1. an N vacancy near the interface of pseudomorphic Al0.5Ga0.5N on GaN(0001), 4.1 Å into the Al0.5Ga0.5N from interface 2, the N face, (000-1), of GaN against Al0.5Ga0.5N, at a site bonded to 2 Al + 2 Ga: HSE06 (remark: one site in one model; this method missed its lab check) vertical trap level above EV of GaN, charge state +1 → 0 3.74 eV, ionic relaxation energy in charge state 0 after a vertical transition from charge state +1 0.63 eV, vertical trap level above EV of GaN, charge state 0 → +1 2.32 eV, ionic relaxation energy in charge state +1 after a vertical transition from charge state 0 0.79 eV, mass-weighted atomic displacement on charge capture or emission, ΔQ (+1/0) 2.6 amu^½ Å
2. Ga-vacancy defect near the interface of a pseudomorphically strained Al0.25Ga0.75N epilayer on GaN(0001), 1.0 Å into the GaN from interface 1, the Ga face, (0001), of GaN against Al0.25Ga0.75N, at a site bonded to 4 N: HSE06 (remark: one site in one model; a metastable level; the defect moves or rebonds away from this site; this method missed its lab check; includes rebonding) vertical trap level above EV of GaN, charge state +3 → +2 2.13 eV, ionic relaxation energy in charge state +2 after a vertical transition from charge state +3 1.20 eV, vertical trap level above EV of GaN, charge state +2 → +3 -0.23 eV, ionic relaxation energy in charge state +3 after a vertical transition from charge state +2 1.16 eV, mass-weighted atomic displacement on charge capture or emission, ΔQ (+3/+2) 13.2 amu^½ Å
3. near-interfacial oxygen vacancy in the HfO2/GaN(0001) system, 3.7 Å into the amorphous HfO2 from interface 1, the Ga face, (0001), of GaN against HfO2, at a site bonded to 3 Hf: HSE06 (remark: one site in one model; one charge is only metastable; the glass itself may hold the carrier; not converged with the cell's size; this method missed its lab check; includes rebonding) vertical trap level above EV of GaN, charge state 0 → +1 2.46 eV, ionic relaxation energy in charge state +1 after a vertical transition from charge state 0 1.61 eV, mass-weighted atomic displacement on charge capture or emission, ΔQ (+1/0) 25.5 amu^½ Å
4. O_i near the Al2O3/GaN(0001) interface, 2.2 Å into the GaN from interface 1, the Ga face, (0001), of GaN against Al2O3, bonded to 4 Ga at charge +2, bonded to 3 Ga at charge -2: HSE06 (remark: one site in one model; one charge is only metastable; this method missed its lab check; includes rebonding) vertical trap level above EV of GaN, charge state -1 → 0 0.23 eV, ionic relaxation energy in charge state 0 after a vertical transition from charge state -1 3.16 eV, mass-weighted atomic displacement on charge capture or emission, ΔQ (0/-1) 6.4 amu^½ Å